{"formula": "AlInSe2Te in a single α-In2Se3-type layer with bottom-up stacking Se, Al, Te, In, Se", "case": "polar form with its fourfold metal at the bottom, uniform polarization reversal at fixed lattice, starting from fourfold metal below and sixfold above, s = path length over all atoms", "xc": "r2SCAN+rVV10", "remark": "not checked against measurements", "electrostatic potential difference Δφ at reaction coordinate s = 2.68 Å, vacuum above minus below [V]": 0.01, "electrostatic potential difference Δφ at reaction coordinate s = 3.1 Å, vacuum above minus below [V]": 0.53, "electrostatic potential difference Δφ at reaction coordinate s = 3.51 Å, vacuum above minus below [V]": 0.84, "electrostatic potential difference Δφ at reaction coordinate s = 3.89 Å, vacuum above minus below [V]": 1.06, "electrostatic potential difference Δφ at reaction coordinate s = 4.28 Å, vacuum above minus below [V]": 1.20, "electrostatic potential difference Δφ at reaction coordinate s = 4.66 Å, vacuum above minus below [V]": 1.27}